DD-PBE0 gives rhombohedral Sr3V2O8 in R-3m, no. 166 a theoretical band gap of 6.2 eV. Experimentally, Sr3V2O8 (R-3m) has an optical gap of 3.85 eV (rhombohedral, fundamental absorption boundary, optical absorption).
SOGGA11 predicts that MnP-type NiGe (applied [100]–[001] shear of +2.4%) has a density of states within about 0.2 eV of the Fermi level of 0.327 states/eV per atom.
r²SCAN+rVV10 predicts that NbCrN in P4/nmm (-0.5% uniaxial strain along [110]) has a theoretical band gap of 0.0 eV.
DFT (LDA) predicts that orthorhombic ordered CuIn0.5Al0.5Se2 in Aem2, no. 39 (remark: doubtful: it includes the strain energy of another functional's geometry) has an energy relative to the I-42m order of 31.16 meV/atom.
DFT (LDA) gives monoclinic ordered Ba0.5Ca0.5SrZnBi2 in Cm, no. 8 a theoretical band gap of 0.0 eV.
DFT-PBEsol predicts that rhombohedral Zr4NbCN4 in R3m, no. 160 (biaxial ε∥ = +3.6%, (0001) plane) has a volume of 12 Å³ per atom.
MGGAC predicts that tetragonal Ag2CdSnTe4 in I-42m, no. 121 has an electron effective mass of 0.12 electron masses.
TASK predicts that C6H9N5Pd in P-1 (at 4 GPa) (remark: doubtful) has a hole mass (harmonic mean over directions) of 2.406 m_e.
HSE06+D3(BJ) gives C15H7Cl2N4O2 in P21/c (at 0.5 GPa) (remark: doubtful: the cell isn't fully relaxed) a theoretical band gap of 0.8 eV.
MACE-MPA-0 (machine-learned potential) gives tetragonal PtNi6Cu in P4/mmm, no. 123 a shear modulus (Hill average) of 89.04 GPa, a Young's modulus (Hill average) of 232.2 GPa, an elastic constant C11 of 272.5 GPa, an elastic constant C12 of 159.5 GPa, an elastic constant C13 of 162.4 GPa and an elastic constant C33 of 263.7 GPa.
DFT-PBEsol gives BAl2P2As in P3m1 a formation energy of -0.3 eV per atom.
MACE-MPA-0+D3(BJ) (machine-learned potential) gives monoclinic ScBiO3 in Cc, no. 9 (uniaxial [001] strain of +1.5%) an energy relative to the unstrained cell of 1.644 meV/atom and a uniaxial stress, positive in tension of 2.545 GPa.